DFT results

r²SCAN predicts that Na2 O12 Sc2 Sn3 Ti1 in R3 has a calculated E_g of 3.58 eV.

HISS predicts that the (100) surface of Cd3SnSe4 in I-42m (12.5 Å film) has a calculated E_g of 1.31 eV.

HSE gives Ge1 S5 Sc5 in C2/m a calculated E_g of 0.00 eV.

HSE predicts that the (100) As1 Sc2 surface in P4/nmm (film thickness 11.8 Å) has a calculated E_g of 0.00 eV.

TASK gives Al1 As1 Ga2 In1 P3 in Cm a calculated E_g of 2.11 eV.

HSE gives a thin (10-10)-oriented layer of Hf2 Si1 (ca. 12 Å thick, outermost hafnium exchanged for titanium) a calculated E_g of 0.00 eV.

r2SCAN+rVV10 predicts that Co3 Fe1 Mn1 Ni2 Pt1 in P2/m has a calculated E_g of 0.00 eV.

r²SCAN gives a thin (110)-oriented layer of Cu1 Hf1 Sc2 (thickness ≈ 9 Å, indices referred to the ordered cell) a calculated E_g of 0.00 eV.

r²SCAN gives Al1 As2 In4 P3 in Imm2 a calculated E_g of 1.04 eV.

HISS predicts that Pt3 Sn4 in C2/m has a calculated E_g of 0.00 eV.

HSE gives Cd4 Hg1 S2 Se3 in Cm a calculated E_g of 1.02 eV.

vdW-DF-C09 gives the (110) B19 WIr surface (film thickness 3.5 Å) a calculated E_g of 0.00 eV.

HSE predicts that Al5 Co6 Ge1 in Cmmm has a calculated E_g of 0.00 eV.

HSE gives the (100) Al1 Hf1 Nb1 O6 surface in P42nm (film thickness 9.3 Å) a calculated E_g of 4.28 eV.

HSE predicts that ZrSiC2 in Cm has a calculated E_g of 0.54 eV.

HSE predicts that the (100) surface of KLiCrO4 in I-4 (11.0 Å film) has a calculated E_g of 4.22 eV.

r²SCAN predicts that Al2 Ba1 S4 in P4/nbm has a calculated E_g of 4.34 eV. In the lab, Al2 Ba1 S4 (cubic, Pa-3) shows a band gap of 4.1 eV.

HSE gives the (11-20) Ag2 Ge2 La1 Sr1 surface in P-3m1 (film thickness 4.5 Å) a calculated E_g of 0.00 eV.

r²SCAN predicts that Al1 Cu2 Ga1 Se2 Te2 in C2 has a calculated E_g of 0.86 eV.

M08-SO predicts that Cd1 Cu2 Hf1 S4 in Fmm2 has a calculated E_g of 4.71 eV.

GAM gives a 2D form of Ga1 In1 Se3 in P21/m (2L) a calculated E_g of 1.31 eV.

GGA-PBEsol gives the (10-10) Ag3 In1 Mg2 surface in P-3m1 (film thickness 8.1 Å) a calculated E_g of 0.00 eV.

GGA-PBEsol predicts that the (11-20) Cr1 Fr1 Se2 surface in R-3m (film thickness 7.7 Å) (remark: doubtful: the gap is so narrow that the bands may be crossed or inverted) has a calculated E_g of 0.06 eV.

PBEsol+DMFT predicts that the (110) Cr2 Rh3 Zn1 surface in P4/mmm (film thickness 6.3 Å) has a calculated E_g of 0.00 eV.

r²SCAN predicts that the (010) surface of RbVCl6 in C2/m (6.9 Å film) has a calculated E_g of 1.15 eV.

HSE predicts that the (110) Mo5 Pt4 surface in I4/mmm (film thickness 5.9 Å) has a calculated E_g of 0.00 eV.

HSE12 gives Pt1 Si2 Zr2 in Immm a calculated E_g of 0.00 eV.

PBEsol+DMFT predicts that CrIr2Rh in I4/mmm has a calculated E_g of 0.00 eV.

mBEEF predicts that a (100) film of AgCu7 (about 7 Å thick) has a calculated E_g of 0.00 eV.

SCAN predicts that SrBi2HfSO5 in P1 has a calculated E_g of 2.59 eV.

r2SCAN+rVV10 gives the (101) Fe1 Ir2 Ti3 surface in P4/mmm (film thickness 5.6 Å) a calculated E_g of 0.00 eV.

HISS gives the (001) S1 Sn1 surface in P212121 (film thickness 8.3 Å) a calculated E_g of 2.03 eV. When bulk S1 Sn1 (orthorhombic, Pnma) is measured, the band gap is 1.09 eV (300 K, direct).